First-principles data

[DFT-r2SCAN] tetragonal Ga₂Pt₅Sc [P4/mmm]: density = 15.79 g/cm³, energy above competing phases = 55 meV/atom, cohesive energy = 5.62 eV/atom, states at Fermi level = 0.48 per eV per atom
[r2SCAN+rVV10] AgPt2O4 [R-3m]: density = 10.15 g/cm³, cohesive energy = 4.24 eV/atom, states at Fermi level = 0.096 per eV per atom
[DFT-r2SCAN] ilmenite-type calcium metaplumbate (0001) surface [R3̄]: surface energy = 0.95 J/m2
[r2SCAN+rVV10] monoclinic ordered Sr₀.₅Ca₀.₅I₂ [P2/c]: net magnetic moment = 0.00 μB/atom
[DFT-HSE06] Ca7Sb8O27 [R3m]: volume = 13.1 Å³/atom
[DFT-r2SCAN] monoclinic CdRb₂O₂ [P2₁/c], O self-interstitial: binding energy of one added O atom = 1.29 eV, volume that one added O atom takes up = 7.9 Å³, change of the cell's net moment with one O atom added = 0.00 μB
[DFT-HSE06] orthorhombic sodium magnesium hydride (NaMgH₃) [Pnma]: calculated least direct gap = 4.53 eV
[r2SCAN+D4] trigonal GaYI [P3̄m1]: density = 5.46 g/cm³, states at Fermi level = 0.204 per eV per atom